DFT results

Formula & Case & Method & Remark & Result \\
\hline
amorphous Ga-Zn oxide (Ga:Zn = 1:1) & Zn atom (with a share of the trapped electrons; neighbours O at 1.96, 2.10 and 2.13 Å; nearest metal Ga at 2.59 Å; 1.66 Å from the defect) at an O vacancy (charge 0; the missing O was bonded to 2 Ga and 1 Zn; nearest metals Ga at 1.6 Å, Zn at 1.7 Å, Ga at 2.8 Å, Zn at 3.0 Å and Ga at 3.2 Å) & r2SCAN & such values missed their lab check; a learned potential made the glass & ⁶⁷Zn quadrupolar coupling constant C_Q 29.2 MHz; asymmetry parameter η of the electric field gradient tensor 0.84 \\
attack of HF$_2$⁻, accompanied by NH$_4$⁺, that cleaves the Hf–O bond of Hf(OH)$_3$-OHf(OH)$_3$ (a molecular model of HfO$_2$) in water & extra explicit H2O: 3, etchant: 1 mol/L, preassociated, pathway: metal binds incoming ligand first & ωB97M-V/C-PCM//B3LYP-D4 & this method missed its lab check; includes the metal's uptake of water; the metal may hold too few waters; forms with a further bridge, which can be much lower, were left out & ΔG of the reactant complex vs. separated reactants (25 °C) -126.1 kJ/mol; Gibbs free energy of the first intermediate (bond intact, new non-water ligand on the metal) relative to the separated reactants at 25 °C -222.2 kJ/mol; ΔG‡(TS2) with respect to the separated reactants for Hf–F bond formation at 25 °C -178.9 kJ/mol; ΔG of the second intermediate vs. separated reactants (bond intact, new ligand other than H2O on the metal, 25 °C) -235.3 kJ/mol; TS3 free energy vs. free reactants (Hf-O bond rupture, 25 °C) -184.7 kJ/mol; ΔG(separated reactants → product complex) at 25 °C -219.8 kJ/mol \\
amorphous In-Ga oxide (In:Ga = 1:5) & O atom (bonded to 3 Ga; 3.77 Å from the defect) at interstitial H (charge -1; as H on metal; nearest metals Ga at 1.5 Å, In at 2.5 Å, Ga at 2.8 Å, Ga at 2.9 Å and Ga at 3.2 Å) & HSE06 on r2SCAN geometries & such values missed their lab check; a learned potential made the glass; usually not the lowest form at this charge & ¹⁷O NMR quadrupolar coupling parameter C_Q 5.84 MHz \\
monolayer ZrS2 on a polar monolayer of α-In2Se3-type Ga2Se3 & 1×1 on 1×1 cells, the polar layer strained to fit & r2SCAN+rVV10 & not checked against measurements & magnitude of the electrostatic potential step across a lone α-In$_2$Se$_3$-type Ga$_2$Se$_3$ layer on this lattice 1.350 V \\
non-crystalline HfO$_2$ layer over a non-crystalline SiO$_2$ underlayer & O atom (bonded to 1 Si at 1.59 Å and 1 Hf at 2.02 Å with an angle of 160°; 5.0 Å from the defect's centre; 0.2 Å into the amorphous SiO2 from the interface) at interstitial O (charge -2; 1.4 Å into the amorphous SiO2 from the interface) in a stack & HSE06 ΔSCF & atoms' shifts narrowly missed their lab check; one small model of the interface; includes a wider rearrangement of the stack; a lower structure may be missing; includes this model's interface dipole & ΔBE(O 1s) vs. the interior mean of defect-free amorphous HfO$_2$ -0.08 eV \\
the reaction Ru(cymene)(tmm)* → Ru(tmm)* + cymene* on Ru(0001) precovered with 7.5 NH per nm² & 1.59 nm² cell, cymene: p-cymene, tmm: trimethylenemethane & RPBE//rev-vdW-DF2 & the layer has a lower arrangement that the search missed; the path may rise further; only an estimate, as no saddle converged; the reactant is unbound in this method, so this means little & E$_a$ from the adsorbed reactant 0.67 eV \\
4-atom Co nanocluster on the (101) face of α-cristobalite SiO$_2$ carrying 2.4 Me3SiO groups/nm² and 2.4 OH groups/nm² & lowest-lying isomer found, unreacted with the support & r2SCAN+rVV10 & this method missed its lab check; may include a change of the surface itself; an atom lies within the surface; rests on an intact structure that is metastable against reacting with the surface & per-atom dissociation energy of the supported cluster into isolated adatoms 1.53 eV; adatom detachment energy (one atom, final state an isolated adatom) 2.44 eV; E$_b$ = (E$_{slab}$ + n E$_{atom}$ − E$_{cluster}$/slab)/n 2.34 eV; reaction energy for dissociation into adsorbed fragments of 2 and 2 atoms 2.38 eV \\
clean Cu(110) surface & surface Cu atom (bonded to 7 Cu, and to Si of the adsorbate; level with the adsorbate-free surface's top heavy atom; one of 2 alike) beside the adsorbed product of the step SiH2Cl2 → SiH2Cl* + Cl*, 0.93 nm⁻² coverage & r2SCAN on r2SCAN+rVV10 geometries & the product may have lower forms & atoms-in-molecules (AIM) charge on Cu in the ground state 0.03 e; q$_{Bader}$(Cu) with the core hole (hole charge included) 0.48 e \\